Calculated properties

When C2H4 adsorbed on hydroxylated α-Al2O3(0001), with 15.3 bridging OH per nm² (coverage 0.73 per nm², intact) is calculated with rev-vdW-DF2//r2SCAN+rVV10 (remark: not checked against measurements), the adsorption energy (negative if bound) is -0.28 eV.
We ran PBE0-D3(BJ)/SMD//B3LYP-D4 on HF2⁻-induced Si–O scission of Si(OSiH3)2(NH2)-OSiH3 (SiON cluster model) in water (3 added explicit waters, c(etchant) = 1 mol/L, along the associative path) (remark: this method missed its lab check; the change with temperature is unreliable; probably overstates the barrier, as another protonated group would leave first) and found that its log10 of the Eyring rate per bond in s⁻¹ (80 °C, 1 mol/L of etchant) is 2.9.